Compound, Symmetry, Method, Remark, ΔE_mix vs. R-3m Bi4Te3 and R-3m Bi4Se3 [meV atom⁻¹]
Bi4TeSe2, C2/m, DFT (LDA), doubtful: it includes the strain energy of another functional's geometry, 12.97